Calculated properties

Q: What does harmonic transition-state theory on optB88-vdW//rev-vdW-DF2 give for the Langmuir–Hinshelwood step HCOOH* + Cl* → HCOO* + HCl* on the (321) surface of Mo precovered with 7.2 Cl per nm² (A = 1.11 nm²) (remark: the same calculation in rev-vdW-DF2 missed its lab check on clean surfaces' barriers; the barrier may be too high, as the path starts above the reactants' lowest state; the layer rearranges into a higher form than its reference, and a lower one may exist)?
A: The log10 k<sub>b</sub> (s⁻¹ per site, unit coverages) at 300 °C is 6.0.

Q: What does harmonic transition-state theory on RPBE//rev-vdW-DF2 give for the surface reaction Mo(NH<sub>2</sub>)(CO)<sub>5</sub>(ads) → Mo(NH<sub>2</sub>)(CO)<sub>4</sub>(ads) + CO(ads) on Mo/N-terminated β-Mo<sub>2</sub>N(001) (remark: a ligand is bound by another atom than usual; only an estimate, as no saddle converged)?
A: The log10 k<sub>b</sub> (s⁻¹ per site, unit coverages) at 300 °C is -1.9.

Q: What does harmonic transition-state theory on r²SCAN+rVV10//rev-vdW-DF2 give for the decomposition of Rh(C<sub>2</sub>H<sub>4</sub>)<sub>2</sub>* to Rh(C<sub>2</sub>H<sub>4</sub>)* + C<sub>2</sub>H<sub>4</sub>* on AlCl-covered Al/Rh-terminated RhAl(110) at 5.9 AlCl/nm² (A = 1.01 nm²) (remark: the same calculation in rev-vdW-DF2 missed its lab check on clean surfaces' barriers; an adsorbed state may be short-lived; the barrier may be too high, as the path starts above the reactants' lowest state; the layer rearranges into a higher form than its reference, and a lower one may exist; the barrier may be too low, as DFT didn't follow the whole path)?
A: The log10 k<sub>b</sub> (s⁻¹ per site, unit coverages) at 300 °C is -18.3.

Task: estimate the harmonic transition-state theory on optB88-vdW//rev-vdW-DF2 result for the elementary step Al(CH<sub>3</sub>CH(CH<sub>2</sub>)CH<sub>3</sub>)I2* → AlI<sub>2</sub>* + CH<sub>3</sub>CH(CH<sub>2</sub>)CH<sub>3</sub>* on Al-terminated D0_23 ZrAl<sub>3</sub>(110) (remark: the same calculation in rev-vdW-DF2 missed its lab check on barriers; no saddle, as the path falls straight to the products; a reactant or product has no intact minimum).
Answer: log10 k<sub>b</sub> (s⁻¹ per site, unit coverages) at 300 °C 10.9

Q: What does harmonic transition-state theory on rev-vdW-DF2 give for the surface reaction SiH<sub>3</sub>Cl(a) → SiH<sub>3</sub>(a) + Cl(a) on the Si termination of NbSi<sub>2</sub>(10-12) in the presence of 13.7 preadsorbed Si atoms per nm² (A = 1.53 nm²) (remark: this method missed its lab check on clean surfaces' barriers; the surface itself rearranges; the layer has a lower arrangement that the search missed)?
A: The log10 k<sub>b</sub> (s⁻¹ per site, unit coverages) at 300 °C is -0.9.

Q: What does harmonic transition-state theory on rev-vdW-DF2 give for the dissociation of adsorbed SiH<sub>3</sub>Cl into adsorbed SiH<sub>3</sub> and Cl on F-covered, Si-terminated tetragonal WSi<sub>2</sub>(112) (16.9 F nm⁻²) (A = 1.24 nm²) (remark: this method missed its lab check on clean surfaces' barriers; the surface itself rearranges; the layer rearranges into a higher form than its reference, and a lower one may exist; the layer has a lower arrangement that the search missed; may include a further rebuilding of the surface)?
A: The log10 k<sub>b</sub> (s⁻¹ per site, unit coverages) at 300 °C is -14.6.

Q: What does harmonic transition-state theory on rev-vdW-DF2 give for the reaction Co(PF2)(PF3)* → Co(PF2)* + PF3* on Al/Co-terminated CoAl(110) (remark: this method missed its lab check on barriers; a ligand is bound by another atom than usual; the saddle has no imaginary mode on a rigid slab; an earlier saddle may be higher)?
A: The log10 k<sub>b</sub> (s⁻¹ per site, unit coverages) at 300 °C is 10.1.

Task: estimate the harmonic transition-state theory on r²SCAN+rVV10//rev-vdW-DF2 result for the surface step Al(CH<sub>3</sub>)<sub>3</sub>(ads) → Al(CH<sub>3</sub>)<sub>2</sub>(ads) + CH<sub>3</sub>(ads) on Al/Ni-terminated NiAl(110) with a preadsorbed Cp coverage of 3.7 nm⁻² (A = 1.64 nm²) (remark: the same calculation in rev-vdW-DF2 missed its lab check on clean surfaces' barriers; an adsorbed state may be short-lived; the barrier may be too high, as the path starts above the reactants' lowest state; the saddle has no imaginary mode on a rigid slab; the saddle is mainly another motion than the bond's breaking).
Answer: log10 k<sub>b</sub> (s⁻¹ per site, unit coverages) at 300 °C 2.7

Q: What does harmonic transition-state theory on optB88-vdW//rev-vdW-DF2 give for CNH* → CN* + H* on Ni/Si-terminated NiSi(111) (remark: the same calculation in rev-vdW-DF2 missed its lab check on barriers)?
A: The log10 k<sub>b</sub> (s⁻¹ per site, unit coverages) at 300 °C is 1.1.

Task: estimate the harmonic transition-state theory on rev-vdW-DF2 result for the reaction HCHO* → HCO* + H* on Ru(0001) precovered with 1.3 PhEt per nm² (1.59 nm² cell, PhEt: ethylbenzene) (remark: this method missed its lab check on clean surfaces' barriers; an adsorbed state may be short-lived).
Answer: log10 k<sub>b</sub> (s⁻¹ per site, unit coverages) at 300 °C 7.6

Task: estimate the harmonic transition-state theory on rev-vdW-DF2 result for *Al(CH<sub>3</sub>)<sub>3</sub>Cl + *TiCl<sub>3</sub> → *Al(CH<sub>3</sub>)<sub>2</sub>Cl + *Ti(CH<sub>3</sub>)Cl<sub>3</sub> on Al-terminated Al<sub>3</sub>Ti(110) (remark: this method missed its lab check on barriers; an adsorbate has partly split; the path's real top is probably higher; only an estimate, as no saddle converged).
Answer: log10 k<sub>b</sub> (s⁻¹ per site, unit coverages) at 300 °C 7.8

Q: What does harmonic transition-state theory on optB88-vdW//rev-vdW-DF2 give for the reaction SiH3Cl* → SiH3* + Cl* on Ru/Si-terminated CsCl-type RuSi(110) precovered with 16.5 Ru per nm² (0.97 nm² cell) (remark: the same calculation in rev-vdW-DF2 missed its lab check on clean surfaces' barriers; the surface itself rearranges; the program warned about an electronic state; only an estimate, as no saddle converged; may be too fast, as any rise to the separated fragments isn't counted; a reactant or product has no intact minimum)?
A: The log10 k<sub>b</sub> (s⁻¹ per site, unit coverages) at 300 °C is -12.2.

Task: estimate the harmonic transition-state theory on r²SCAN+rVV10//rev-vdW-DF2 result for Si<sub>2</sub>H<sub>6</sub>* + Cl* → SiH<sub>3</sub>SiH<sub>2</sub>* + HCl* on the Si-terminated TiSi(210) surface (b < c < a) (remark: the same calculation in rev-vdW-DF2 missed its lab check on barriers; only an estimate, as no saddle converged).
Answer: log10 k<sub>b</sub> (s⁻¹ per site, unit coverages) at 300 °C 9.8

Task: estimate the harmonic transition-state theory on r²SCAN+rVV10//rev-vdW-DF2 result for the O<sub>2</sub>* → 2O* step on Rh(211) precovered with methylcyclopentadienyl (MeCp) at 1.7 per nm² (A = 1.78 nm²) (remark: the same calculation in rev-vdW-DF2 missed its lab check on clean surfaces' barriers; the layer has a lower arrangement that the search missed; counts from the reactant's rearranged layer; the top may be too high, as its layer is in a higher form than the reactant's; the slab's lower magnetic state isn't used).
Answer: log10 k<sub>b</sub> (s⁻¹ per site, unit coverages) at 300 °C -11.0

Task: estimate the harmonic transition-state theory on RPBE//rev-vdW-DF2 result for cyclo[CH<sub>2</sub>CH<sub>2</sub>CH<sub>2</sub>CH<sub>2</sub>CH<sub>2</sub>CH<sub>2</sub>CH<sub>2</sub>CH<sub>2</sub>]* → cyclo[CH<sub>2</sub>CH<sub>2</sub>CH<sub>2</sub>CH<sub>2</sub>CH<sub>2</sub>CH<sub>2</sub>CH<sub>2</sub>CH]* + H* on Ir(100).
Answer: log10 k<sub>b</sub> (s⁻¹ per site, unit coverages) at 300 °C 7.0 and log10 of the reactive uptake coefficient per gas-surface collision at T = 300 °C -10.5

Task: estimate the harmonic transition-state theory on rev-vdW-DF2 result for the reaction SiH2I2* → SiH2I* + I* on Si-terminated tetragonal MoSi2(112) precovered with 8.1 Cl per nm² (1.24 nm² cell) (remark: this method missed its lab check on clean surfaces' barriers; the surface itself rearranges; the layer rearranges into a higher form than its reference, and a lower one may exist; the layer rearranges into a lower form than its reference; the layer has a lower arrangement that the search missed; may include a further rebuilding of the surface; the barrier may be too low, as DFT didn't follow the whole path).
Answer: log10 k<sub>b</sub> (s⁻¹ per site, unit coverages) at 300 °C 3.3